Relaxed structures from a DFT study of these cases:
- bis(cyclopentadienyl)dimethylhafnium adsorbed on a full inhibitor layer of butanethiol (bound by BuSH → C4H9S* + ½ H2; 6.1 per nm²) on bare Cu(111)
- the reaction HfCp2Me2 → Hf(C5H5)2Me* + Me* (HfCp2Me2 = bis(cyclopentadienyl)dimethylhafnium) at a full inhibitor layer of butanethiol (bound by BuSH → C4H9S* + ½ H2; 6.1 per nm²) on bare Cu(111)
- the reaction [C4H9S]* + HfCp2Me2 → Me* + [C4H9S]Hf(C5H5)2Me (HfCp2Me2 = bis(cyclopentadienyl)dimethylhafnium) at a full inhibitor layer of butanethiol (bound by BuSH → C4H9S* + ½ H2; 6.1 per nm²) on bare Cu(111)
- the reaction HfCp2Me2 → HfC11H13* + CH3* (HfCp2Me2 = bis(cyclopentadienyl)dimethylhafnium) at a full inhibitor layer of butanethiol (bound by BuSH → C4H9S* + ½ H2; 6.1 per nm²) on bare Cu(111)
- bis(cyclopentadienyl)dimethylhafnium adsorbed on a full inhibitor layer of butanethiol (bound by BuSH → C4H9S* + ½ H2; 6.1 per nm²), less one molecule per cell, on bare Cu(111)
- the reaction [C4H9S]* + HfCp2Me2 → Me* + [C4H9S]Hf(C5H5)2Me (HfCp2Me2 = bis(cyclopentadienyl)dimethylhafnium) at a full inhibitor layer of butanethiol (bound by BuSH → C4H9S* + ½ H2; 6.1 per nm²), less one molecule per cell, on bare Cu(111)
- the reaction HfCp2Me2 → Hf(C5H5)2Me* + Me* (HfCp2Me2 = bis(cyclopentadienyl)dimethylhafnium) at a full inhibitor layer of butanethiol (bound by BuSH → C4H9S* + ½ H2; 6.1 per nm²), less one molecule per cell, on bare Cu(111)
- the reaction HfCp2Me2 → HfC11H13* + CH3* (HfCp2Me2 = bis(cyclopentadienyl)dimethylhafnium) at a full inhibitor layer of butanethiol (bound by BuSH → C4H9S* + ½ H2; 6.1 per nm²), less one molecule per cell, on bare Cu(111)

They can include metastable forms and reference structures, such as a clean host or a free molecule. Learned potentials proposed many of the starting structures, and made any amorphous part.

A slab (C44Cu108H88HfS8), relaxed in r2SCAN+rVV10 with the first 54 atoms held:
249
Lattice="13.0813 0 0 -6.5407 11.3288 0 0 0 32.5" pbc="T T F"
Cu 2.907 0 6
Cu 7.267 0 6
Cu 11.628 0 6
Cu 0.727 1.259 6
Cu 5.087 1.259 6
Cu 9.448 1.259 6
Cu -1.454 2.518 6
Cu 2.907 2.518 6
Cu 7.267 2.518 6
Cu 0.727 3.776 6
Cu 5.087 3.776 6
Cu 9.448 3.776 6
Cu -1.454 5.035 6
Cu 2.907 5.035 6
Cu 7.267 5.035 6
Cu -3.634 6.294 6
Cu 0.727 6.294 6
Cu 5.087 6.294 6
Cu -1.454 7.553 6
Cu 2.907 7.553 6
Cu 7.267 7.553 6
Cu -3.634 8.811 6
Cu 0.727 8.811 6
Cu 5.087 8.811 6
Cu -5.814 10.07 6
Cu -1.453 10.07 6
Cu 2.907 10.07 6
Cu 1.454 0 8.056
Cu 5.814 0 8.056
Cu 10.174 0 8.056
Cu -0.727 1.259 8.056
Cu 3.634 1.259 8.056
Cu 7.994 1.259 8.056
Cu 1.454 2.518 8.056
Cu 5.814 2.518 8.056
Cu 10.174 2.518 8.056
Cu -0.727 3.776 8.056
Cu 3.634 3.776 8.056
Cu 7.994 3.776 8.056
Cu -2.907 5.035 8.056
Cu 1.454 5.035 8.056
Cu 5.814 5.035 8.056
Cu -0.727 6.294 8.056
Cu 3.634 6.294 8.056
Cu 7.994 6.294 8.056
Cu -2.907 7.553 8.056
Cu 1.454 7.553 8.056
Cu 5.814 7.553 8.056
Cu -5.087 8.811 8.056
Cu -0.727 8.811 8.056
Cu 3.634 8.811 8.056
Cu -2.907 10.07 8.056
Cu 1.454 10.07 8.056
Cu 5.814 10.07 8.056
Cu 2.171 1.247 10.139
Cu 6.529 1.246 10.133
Cu 10.886 1.244 10.139
Cu -0.008 2.502 10.072
Cu 4.359 2.526 10.116
Cu 8.718 2.524 10.11
Cu 2.186 3.749 10.091
Cu 6.522 3.746 10.108
Cu 10.891 3.744 10.096
Cu -0.03 5.025 10.073
Cu 4.357 5.025 10.103
Cu 8.721 5.025 10.105
Cu -2.193 6.305 10.094
Cu 2.185 6.3 10.09
Cu 6.52 6.303 10.107
Cu -0.008 7.546 10.075
Cu 4.359 7.523 10.117
Cu 8.719 7.525 10.11
Cu -2.194 8.807 10.138
Cu 2.172 8.803 10.139
Cu 6.53 8.805 10.133
Cu -4.359 10.062 10.095
Cu 0.002 10.064 10.1
Cu 4.363 10.065 10.095
Cu -2.177 11.315 10.096
Cu 2.182 11.317 10.096
Cu 6.544 11.312 10.101
Cu 5.087 1.282 12.148
Cu -1.431 2.568 12.145
Cu 0.725 3.801 12.08
Cu -1.441 5.028 12.086
Cu 2.861 5.027 12.099
Cu 7.279 5.026 12.061
Cu 0.726 6.252 12.08
Cu -1.431 7.488 12.146
Cu 5.087 8.771 12.144
Cu -5.808 10.112 12.14
Cu -1.442 10.119 12.15
Cu 2.91 10.12 12.137
Cu -3.631 11.264 12.135
Cu 0.733 11.267 12.136
Cu 5.098 11.261 12.15
Cu 0.724 1.285 12.155
Cu 9.457 1.273 12.156
Cu 2.872 2.599 12.186
Cu 7.265 2.584 12.162
Cu 5.083 3.784 12.215
Cu 9.474 3.763 12.193
Cu -3.607 6.294 12.197
Cu 5.084 6.268 12.217
Cu 2.873 7.453 12.183
Cu 7.264 7.467 12.157
Cu -3.622 8.785 12.154
Cu 0.726 8.769 12.157
S 3.554 1.237 13.886
S 12.262 1.25 13.917
S 7.926 1.273 13.898
S -0.817 8.806 13.921
S 3.552 8.811 13.881
S 7.933 8.771 13.895
S 4.98 5.026 14.136
S 9.996 5.026 14.059
H -0.893 4.139 14.586
H -0.893 5.913 14.581
H 7.172 5.906 14.649
H 7.168 4.137 14.655
C -1.442 5.027 14.916
C 6.619 5.024 14.985
H 5.412 0.516 15.231
H 5.414 9.542 15.215
H 0.999 0.417 15.26
H 9.782 0.659 15.299
H 0.931 2.183 15.289
H 5.168 2.274 15.315
H 9.507 2.411 15.298
H -3.559 7.658 15.307
H 5.172 7.784 15.312
H 0.933 7.875 15.295
H -3.299 9.412 15.291
H 1.004 9.64 15.26
C 0.33 1.274 15.37
C 4.666 1.303 15.361
C 9.018 1.436 15.383
C -4.056 8.63 15.383
C 0.333 8.785 15.375
C 4.669 8.754 15.352
C -1.573 5.035 16.427
C 6.499 5.03 16.497
H 3.321 0.176 16.594
C 3.864 1.129 16.636
C 3.867 8.938 16.625
H 3.321 9.889 16.573
H 7.707 0.324 16.666
H 11.998 0.304 16.654
C -0.473 1.216 16.656
C 8.203 1.303 16.655
H 3.103 1.915 16.699
H -1.18 2.053 16.688
H 7.402 2.051 16.661
H 0.381 4.187 16.713
H 8.448 4.173 16.747
H 0.358 5.933 16.694
H -1.178 8.018 16.698
H 7.411 8.015 16.665
H 3.108 8.152 16.696
C -4.873 8.767 16.654
C -0.463 8.848 16.665
H -5.375 9.742 16.657
H -1.065 9.766 16.667
H -2.132 4.153 16.764
H 5.933 4.153 16.838
H -2.15 5.909 16.752
H 5.929 5.907 16.831
H 8.437 5.911 16.753
C 7.89 5.037 17.124
C -0.186 5.057 17.063
H 1.158 0.444 17.832
H 5.56 0.437 17.768
H 1.183 9.597 17.833
H 5.56 9.643 17.753
H 9.903 0.759 17.854
C 0.402 1.234 17.907
C 4.743 1.156 17.884
C 9.058 1.453 17.91
H 0.958 2.179 17.944
H 9.496 2.458 17.934
H -3.566 7.631 17.935
H 0.967 7.866 17.944
C -4.018 8.63 17.91
C 0.419 8.816 17.91
C 4.741 8.926 17.876
H -3.181 9.335 17.855
H 5.223 2.138 17.972
H 5.219 7.945 17.981
C 7.873 5.031 18.642
C -0.225 5.075 18.583
H 7.364 4.145 19.028
H -0.71 4.177 18.976
H 0.78 5.127 19.008
H -0.783 5.94 18.952
H 7.338 5.898 19.035
H 3.707 3.717 19.062
H 8.886 5.044 19.055
H 3.655 6.386 19.058
C 3.951 9.26 19.134
H 3.489 10.247 19.056
H -3.031 11.177 19.101
H 12.119 0.11 19.158
H 7.861 0.19 19.21
C 3.965 0.84 19.154
C -0.409 1.05 19.184
C 8.27 1.204 19.191
C -4.811 8.867 19.189
C -0.374 9 19.196
H -5.239 9.873 19.207
H -0.884 9.966 19.206
H 3.155 1.556 19.316
H 7.43 1.898 19.275
H 11.943 1.855 19.309
H -1.141 8.227 19.3
H 7.443 8.159 19.274
H 3.146 8.544 19.308
C 4.249 4.359 19.74
C 4.233 5.769 19.728
H 4.613 0.858 20.033
H 4.589 9.267 20.022
H 0.227 1.037 20.071
H 8.897 1.328 20.076
H 1.481 3.049 20.141
H -4.183 8.756 20.076
H 0.271 8.948 20.075
H 1.486 6.937 20.56
C 5.11 3.94 20.788
C 5.079 6.225 20.765
H 5.346 2.92 21.049
H 5.247 7.255 21.038
C 1.558 3.269 21.194
C 5.629 5.098 21.41
H 0.024 4.856 21.474
C 2.011 6.918 21.522
H 2.687 7.779 21.532
H 3.156 1.878 21.891
C 0.775 4.209 21.9
Hf 3.159 5.028 21.9
C 2.44 2.652 22.119
H 6.308 5.118 22.248
H 1.253 7.077 22.297
C 1.182 4.187 23.25
C 2.204 3.222 23.388
H 4.6 6.559 23.769
C 4.011 5.642 23.88
H 0.807 4.826 24.035
H 2.733 2.988 24.299
H 4.668 4.9 24.348
H 3.207 5.845 24.595

A slab (C44Cu108H88HfS8), relaxed in r2SCAN+rVV10 with the first 54 atoms held:
249
Lattice="13.0813 0 0 -6.5407 11.3288 0 0 0 32.5" pbc="T T F"
Cu 2.907 0 6
Cu 7.267 0 6
Cu 11.628 0 6
Cu 0.727 1.259 6
Cu 5.087 1.259 6
Cu 9.448 1.259 6
Cu -1.454 2.518 6
Cu 2.907 2.518 6
Cu 7.267 2.518 6
Cu 0.727 3.776 6
Cu 5.087 3.776 6
Cu 9.448 3.776 6
Cu -1.454 5.035 6
Cu 2.907 5.035 6
Cu 7.267 5.035 6
Cu -3.634 6.294 6
Cu 0.727 6.294 6
Cu 5.087 6.294 6
Cu -1.454 7.553 6
Cu 2.907 7.553 6
Cu 7.267 7.553 6
Cu -3.634 8.811 6
Cu 0.727 8.811 6
Cu 5.087 8.811 6
Cu -5.814 10.07 6
Cu -1.453 10.07 6
Cu 2.907 10.07 6
Cu 1.454 0 8.056
Cu 5.814 0 8.056
Cu 10.174 0 8.056
Cu -0.727 1.259 8.056
Cu 3.634 1.259 8.056
Cu 7.994 1.259 8.056
Cu 1.454 2.518 8.056
Cu 5.814 2.518 8.056
Cu 10.174 2.518 8.056
Cu -0.727 3.776 8.056
Cu 3.634 3.776 8.056
Cu 7.994 3.776 8.056
Cu -2.907 5.035 8.056
Cu 1.454 5.035 8.056
Cu 5.814 5.035 8.056
Cu -0.727 6.294 8.056
Cu 3.634 6.294 8.056
Cu 7.994 6.294 8.056
Cu -2.907 7.553 8.056
Cu 1.454 7.553 8.056
Cu 5.814 7.553 8.056
Cu -5.087 8.811 8.056
Cu -0.727 8.811 8.056
Cu 3.634 8.811 8.056
Cu -2.907 10.07 8.056
Cu 1.454 10.07 8.056
Cu 5.814 10.07 8.056
Cu 2.171 1.244 10.144
Cu 6.531 1.246 10.127
Cu 10.89 1.246 10.138
Cu -0.004 2.51 10.076
Cu 4.358 2.513 10.094
Cu 8.721 2.527 10.102
Cu 10.885 3.748 10.104
Cu 2.197 3.763 10.106
Cu 6.533 3.761 10.09
Cu -0.026 5.023 10.074
Cu 4.358 5.046 10.08
Cu 8.687 5.027 10.137
Cu -2.2 6.298 10.105
Cu 2.194 6.293 10.105
Cu 6.512 6.302 10.109
Cu -0.009 7.537 10.076
Cu 4.361 7.525 10.1
Cu 8.706 7.516 10.123
Cu -2.191 8.795 10.134
Cu 2.178 8.797 10.14
Cu 6.531 8.791 10.132
Cu -4.355 10.065 10.095
Cu 0.006 10.056 10.099
Cu 4.364 10.062 10.092
Cu -2.177 11.307 10.1
Cu 2.187 11.309 10.097
Cu 6.546 11.312 10.095
Cu 5.093 1.269 12.142
Cu 9.45 1.275 12.145
Cu 7.263 2.579 12.132
Cu 0.745 3.804 12.102
Cu 5.048 3.77 12.092
Cu -1.417 5.024 12.098
Cu 2.927 5.028 12.142
Cu 7.21 5.045 12.135
Cu 0.755 6.237 12.097
Cu -3.613 8.776 12.142
Cu 0.734 8.756 12.149
Cu 5.091 8.767 12.11
Cu -5.81 10.103 12.13
Cu -1.441 10.096 12.139
Cu 0.737 11.248 12.132
Cu 5.096 11.268 12.137
Cu 0.719 1.284 12.152
Cu -1.432 2.584 12.157
Cu 2.876 2.583 12.17
Cu 9.468 3.771 12.189
Cu -3.61 6.281 12.201
Cu 2.904 7.445 12.159
Cu -1.425 7.462 12.162
Cu 7.236 7.462 12.17
Cu 2.916 10.109 12.151
Cu -3.633 11.268 12.166
S 5.457 5.397 13.574
S 3.634 1.213 13.912
S 12.228 1.246 13.912
S 7.868 1.251 13.88
S -0.779 8.743 13.922
S 3.634 8.781 13.858
S 7.969 8.798 13.884
S 9.568 5.011 14.091
H 6.562 3.688 14.86
H -1.417 4.064 14.876
H -1.364 5.841 14.867
C 5.842 4.472 15.115
C -1.976 4.972 15.127
H 5.416 9.748 15.148
H 1.015 0.454 15.214
H 9.787 0.587 15.182
H 0.901 2.22 15.247
H 0.893 7.564 15.205
H -1.341 11.297 15.249
C 0.326 1.294 15.335
C 8.995 1.321 15.343
H 9.442 2.32 15.324
H -3.529 7.689 15.294
H 5.383 7.983 15.282
C 4.768 8.884 15.316
H 1.124 9.316 15.282
H -3.24 9.437 15.251
C 4.698 0.928 15.399
H 5.458 1.708 15.393
H 4.911 3.994 15.436
C 0.379 8.519 15.351
C -4.009 8.67 15.365
H 7.216 5.975 15.778
C 6.406 5.369 16.201
H 7.833 0.039 16.62
H 3.15 0.124 16.646
C 8.223 1.065 16.623
C -0.45 1.222 16.637
C -2.398 4.989 16.585
H 5.631 6.06 16.557
C -4.798 8.835 16.648
C 3.978 9 16.605
H -5.309 9.806 16.638
H 3.382 9.921 16.582
H 12.055 0.29 16.662
C 3.863 0.955 16.665
H 7.348 1.72 16.662
H 3.259 1.871 16.686
H 11.893 2.031 16.669
H -1.149 7.772 16.665
H 7.494 8.078 16.698
H 3.262 8.173 16.674
C -0.397 8.57 16.653
H -0.958 9.51 16.696
H 9.998 4.152 16.762
H -2.987 5.895 16.771
H 7.745 3.896 16.97
H -0.654 4.02 17.41
C 6.951 4.542 17.359
H -0.583 5.766 17.472
C -1.26 4.914 17.597
H 6.163 3.869 17.724
H 5.674 9.734 17.726
H 5.414 0.032 17.843
H 1.187 0.482 17.817
H 9.964 0.652 17.819
H 1.049 2.223 17.803
H 1.068 7.525 17.849
C 4.872 8.998 17.843
H 1.246 9.266 17.849
H -3.114 9.483 17.822
C 4.72 0.876 17.926
C 0.46 1.299 17.857
C 9.078 1.293 17.865
H 9.457 2.322 17.855
H -3.405 7.768 17.9
H 5.378 8.029 17.919
C 0.501 8.463 17.882
C -3.915 8.739 17.89
H 5.351 1.769 17.987
H 8.256 6.077 18.139
H 3.469 3.959 18.393
C 7.493 5.385 18.5
C -1.81 4.886 19.018
H 6.704 5.982 18.97
C 2.986 4.622 19.098
C 4.09 9.284 19.117
H 3.706 10.306 19.12
H 7.921 0.024 19.196
C 3.899 0.736 19.202
C 8.314 1.045 19.159
C -0.304 1.239 19.173
H 7.464 1.726 19.245
H 10.608 4.028 19.161
H -2.4 5.783 19.226
H 4.39 6.341 19.183
C -0.285 8.543 19.185
H 3.23 8.618 19.195
C -4.697 8.922 19.184
H -0.854 9.474 19.246
H -5.208 9.889 19.205
H -3.279 11.181 19.168
H 12.206 0.311 19.251
H -1.011 2.069 19.257
H 7.949 4.772 19.282
H -0.996 7.717 19.263
H 7.621 8.151 19.299
H 3.245 1.601 19.356
C 3.475 5.874 19.515
H 1.136 3.495 19.658
H 5.939 3.535 19.817
C 1.779 4.349 19.798
H -1.015 4.828 19.761
H 8.95 1.19 20.035
H 0.372 1.279 20.032
H 4.705 9.153 20.01
H 4.544 0.645 20.079
H 0.377 8.496 20.052
H -4.045 8.871 20.059
C 2.58 6.406 20.482
C 1.513 5.476 20.63
H 4.653 2.832 20.736
C 5.55 3.515 20.838
H 2.673 7.36 20.976
H 0.645 5.609 21.253
H 6.23 2.913 21.45
Hf 3.482 4.415 21.54
Cu 5.877 5.366 21.475
H 5.997 7.894 21.45
H 7.514 7.16 21.979
C 6.421 7.09 22.061
H 1.673 2.196 22.83
C 2.353 2.971 23.149
H 6.153 7.285 23.103
H 4.304 1.904 23.282
C 3.735 2.81 23.432
H 1.025 4.747 23.409
C 2.012 4.317 23.464
C 4.249 4.042 23.879
C 3.193 4.993 23.886
H 5.276 4.246 24.138
H 3.266 6.019 24.211

A slab (C44Cu108H88HfS8), relaxed in r2SCAN+rVV10 with the first 54 atoms held:
249
Lattice="13.0813 0 0 -6.5407 11.3288 0 0 0 32.5" pbc="T T F"
Cu 2.907 0 6
Cu 7.267 0 6
Cu 11.628 0 6
Cu 0.727 1.259 6
Cu 5.087 1.259 6
Cu 9.448 1.259 6
Cu -1.454 2.518 6
Cu 2.907 2.518 6
Cu 7.267 2.518 6
Cu 0.727 3.776 6
Cu 5.087 3.776 6
Cu 9.448 3.776 6
Cu -1.454 5.035 6
Cu 2.907 5.035 6
Cu 7.267 5.035 6
Cu -3.634 6.294 6
Cu 0.727 6.294 6
Cu 5.087 6.294 6
Cu -1.454 7.553 6
Cu 2.907 7.553 6
Cu 7.267 7.553 6
Cu -3.634 8.811 6
Cu 0.727 8.811 6
Cu 5.087 8.811 6
Cu -5.814 10.07 6
Cu -1.453 10.07 6
Cu 2.907 10.07 6
Cu 1.454 0 8.056
Cu 5.814 0 8.056
Cu 10.174 0 8.056
Cu -0.727 1.259 8.056
Cu 3.634 1.259 8.056
Cu 7.994 1.259 8.056
Cu 1.454 2.518 8.056
Cu 5.814 2.518 8.056
Cu 10.174 2.518 8.056
Cu -0.727 3.776 8.056
Cu 3.634 3.776 8.056
Cu 7.994 3.776 8.056
Cu -2.907 5.035 8.056
Cu 1.454 5.035 8.056
Cu 5.814 5.035 8.056
Cu -0.727 6.294 8.056
Cu 3.634 6.294 8.056
Cu 7.994 6.294 8.056
Cu -2.907 7.553 8.056
Cu 1.454 7.553 8.056
Cu 5.814 7.553 8.056
Cu -5.087 8.811 8.056
Cu -0.727 8.811 8.056
Cu 3.634 8.811 8.056
Cu -2.907 10.07 8.056
Cu 1.454 10.07 8.056
Cu 5.814 10.07 8.056
Cu 2.168 1.243 10.144
Cu 6.535 1.248 10.133
Cu 10.89 1.245 10.138
Cu -0.005 2.511 10.075
Cu 4.352 2.495 10.078
Cu 8.723 2.529 10.108
Cu 10.877 3.749 10.106
Cu 2.205 3.772 10.113
Cu 6.539 3.754 10.088
Cu -0.021 5.025 10.067
Cu 4.366 5.035 10.061
Cu -2.208 6.298 10.107
Cu 2.201 6.293 10.11
Cu 6.514 6.301 10.101
Cu -0.01 7.539 10.073
Cu 4.363 7.528 10.105
Cu 8.707 7.514 10.123
Cu -2.197 8.795 10.136
Cu 2.182 8.792 10.143
Cu 6.525 8.796 10.13
Cu -4.358 10.064 10.098
Cu 0.006 10.058 10.103
Cu 4.365 10.067 10.094
Cu -2.177 11.301 10.097
Cu 2.183 11.314 10.094
Cu 6.544 11.315 10.101
Cu 8.678 5.027 10.157
Cu 5.099 1.25 12.139
Cu 9.455 1.288 12.145
Cu -1.429 2.584 12.149
Cu 5.073 3.698 12.066
Cu 0.76 3.815 12.088
Cu -1.417 5.028 12.071
Cu 0.763 6.242 12.084
Cu 7.23 7.465 12.144
Cu 0.736 8.758 12.146
Cu 5.083 8.796 12.122
Cu -5.807 10.111 12.133
Cu -1.446 10.091 12.14
Cu 2.912 10.129 12.132
Cu 0.736 11.254 12.143
Cu 0.725 1.291 12.159
Cu 2.875 2.577 12.167
Cu 7.274 2.589 12.157
Cu 9.459 3.786 12.223
Cu 2.975 5.042 12.172
Cu 7.14 5.05 12.155
Cu 9.445 6.267 12.232
Cu -1.439 7.466 12.154
Cu 2.907 7.461 12.192
Cu -3.63 8.775 12.151
Cu -3.63 11.272 12.169
Cu 5.095 11.287 12.155
S 5.011 5.533 13.322
S 3.646 1.237 13.916
S 7.9 1.244 13.893
S 12.288 1.234 13.93
S -0.767 8.757 13.912
S 3.599 8.832 13.872
S 7.892 8.759 13.886
S 9.699 5.015 14.146
H -1.1 4.244 14.442
H -1.235 5.998 14.66
C -1.696 5.037 14.907
H 4.422 4.039 15.125
H 6.916 4.167 15.113
C 4.941 5.001 15.079
H 5.294 0.076 15.231
H 0.984 0.237 15.219
H 9.757 0.415 15.183
H -3.554 7.609 15.212
H 0.934 7.656 15.221
H 5.322 7.868 15.242
C 9.053 1.236 15.339
H 1.006 2.001 15.338
H 9.604 2.18 15.291
C -4.053 8.574 15.336
H -3.305 9.366 15.251
H 1.061 9.415 15.327
H 5.367 9.632 15.286
C 4.734 1 15.399
C 0.36 1.121 15.377
H 5.446 1.828 15.404
C 0.362 8.576 15.368
C 4.707 8.764 15.351
H 6.861 5.875 15.468
H 4.328 5.746 15.598
C 6.341 4.928 15.655
C -1.724 4.836 16.41
H 0.251 3.995 16.502
H 3.197 0.11 16.599
H 7.719 0.15 16.63
C 8.28 1.093 16.637
H -1.145 7.721 16.64
H 3.172 7.928 16.601
C -4.827 8.653 16.636
C 3.886 8.759 16.626
H 12.024 0.141 16.653
C 3.9 0.949 16.664
C -0.438 1.045 16.666
H 3.285 1.855 16.735
H 7.533 1.892 16.706
H 11.946 1.888 16.714
H -2.232 3.895 16.653
H 0.212 5.734 16.66
H 7.496 7.862 16.662
C -0.447 8.566 16.651
H -1.069 9.467 16.684
H -5.376 9.602 16.68
H 3.283 9.674 16.666
H -2.308 5.632 16.889
C -0.303 4.818 16.97
H 8.439 4.012 17.103
C 6.363 4.621 17.147
H 5.911 3.636 17.322
H 8.199 5.666 17.635
C 7.783 4.655 17.693
H 5.731 5.343 17.679
H 1.196 0.252 17.822
H 9.94 0.348 17.792
H -3.389 7.571 17.819
H -3.14 9.301 17.805
H 5.526 9.43 17.849
H -1.145 11.259 17.833
C 4.747 0.808 17.926
C 0.445 1.044 17.91
C 9.189 1.142 17.861
H 9.747 2.085 17.863
H 1.019 7.58 17.883
H 5.279 7.7 17.883
C -3.918 8.531 17.855
C 0.426 8.502 17.9
C 4.748 8.659 17.882
H 1.151 9.324 17.877
H 5.425 1.664 18.006
H 1.006 1.985 17.953
C -0.261 4.683 18.484
H 7.842 4.331 18.738
H -0.736 3.754 18.808
H 0.765 4.682 18.861
H -0.797 5.502 18.97
H -3.318 11.172 19.133
H 7.839 0.083 19.198
C 3.903 0.696 19.189
C -0.346 0.852 19.198
C 8.414 1.014 19.164
H -1.114 7.757 19.238
H 7.629 7.877 19.233
H 3.187 8.005 19.241
C -4.681 8.646 19.166
C -0.382 8.567 19.19
C 3.934 8.799 19.161
H -5.185 9.614 19.25
H 3.403 9.755 19.183
H 5.687 11.213 19.208
H 3.293 1.592 19.334
H 11.968 1.622 19.311
H 7.703 1.84 19.263
H -0.933 9.508 19.264
H 6.624 5.981 19.753
H 4.204 4.862 19.881
H 9.076 1.037 20.033
H -4.017 8.536 20.028
H 4.568 8.742 20.047
H 4.526 0.569 20.077
H 0.304 0.898 20.075
H 0.263 8.488 20.068
H 5.742 2.756 20.162
H 10.117 3.887 20.251
H 9.487 5.513 20.537
C 5.883 6.166 20.514
C 4.607 5.574 20.586
C 9.538 4.501 20.955
C 6.047 2.802 21.211
Cu 7.803 3.741 21.153
H 6.343 1.794 21.52
C 6.054 7 21.647
H 5.054 2.935 21.747
C 3.962 6.028 21.771
H 10.1 4.551 21.893
H 6.922 7.606 21.859
H 2.949 5.808 22.07
C 4.854 6.938 22.409
Hf 5.87 4.739 22.55
H 4.646 7.496 23.307
H 8.222 3.131 23.947
H 5.773 2.112 24.286
C 7.346 3.677 24.261
C 6.056 3.143 24.442
C 7.29 5.073 24.508
H 8.124 5.755 24.47
C 5.173 4.196 24.809
C 5.951 5.388 24.879
H 4.132 4.094 25.073
H 5.592 6.359 25.176
